PBEsol gives Ag5SnP2Se8 (P1) (far pair) (remark: doubtful: the reference from which the result counts may be unsound) an E_int of the pair (< 0 for attraction) of -0.313 eV.
PBEsol predicts that BeAl6P2As5 (C2) (distant dopant pair) (remark: doubtful) has an E_int of the pair (< 0 for attraction) of -0.152 eV.
PET-MAD-S 1.6 (machine-learned potential) predicts that Au8CdCu5Zn2 (Cm) (dopants close together) has an E_int of the pair (< 0 for attraction) of -0.146 eV.
r2SCAN gives Sr8Cu7Pd (Amm2) (dopants close together) (remark: doubtful) an E_int of the pair (< 0 for attraction) of 0.220 eV.
r2SCAN gives Y3CuSnSeS6 (P63) (far pair) an E_int of the pair (< 0 for attraction) of -0.048 eV.
MACE-MPA-0 (machine-learned potential) gives Y2NiPd7P4 (C2/m) (distant dopant pair) an E_int of the pair (< 0 for attraction) of -0.042 eV.
r2SCAN gives Hg3Zn5FeSe9 (P31m) (middle impurity pair) (remark: doubtful) an E_int of the pair (< 0 for attraction) of 0.094 eV.
TM gives Zr13Re2Te12 (P1) (dopants close together) (remark: doubtful: it includes the strain energy of another functional's geometry) an E_int of the pair (< 0 for attraction) of 1.050 eV.
HSE06 predicts that Cd9Al2Zn13O24 (P31m) (middle pair) (remark: doubtful: it includes the strain energy of another functional's geometry) has an E_int of the pair (< 0 for attraction) of 0.919 eV.
BEEF-vdW gives AlPt13Pd2 (Amm2) (middle pair) (remark: doubtful: it includes the strain energy of another functional's geometry) an E_int of the pair (< 0 for attraction) of 0.315 eV.
MACE-MPA-0 (machine-learned potential) predicts that a free-standing 2D crystal of Zr6S3Se8Cl (dopants close together) has an E_int of the pair (< 0 for attraction) of 0.189 eV.
HSEsol predicts that Pd8Al7Ga (I4/mmm) (dopants close together) (remark: doubtful: it includes the strain energy of another functional's geometry) has an E_int of the pair (< 0 for attraction) of 0.001 eV.
PET-OMat-S+D3(BJ) (machine-learned potential) predicts that In7GaGeP7 (P1) (middle impurity pair) has an E_int of the pair (< 0 for attraction) of 0.164 eV.
LDA predicts that Pt2Au19Cu14 (R-3) (distant dopant pair) (remark: doubtful: it includes the strain energy of another functional's geometry) has an E_int of the pair (< 0 for attraction) of 0.240 eV.
r²SCAN+rVV10+SOC predicts that CdIn5Al2Sb8 (P-4) (middle impurity pair) (remark: doubtful: it includes the strain energy of another functional's geometry) has an E_int of the pair (< 0 for attraction) of 0.194 eV.
HSE12s predicts that Mo3ScCo8 (C2) (distant dopant pair) (remark: doubtful: it includes the strain energy of another functional's geometry) has an E_int of the pair (< 0 for attraction) of -48.35 eV.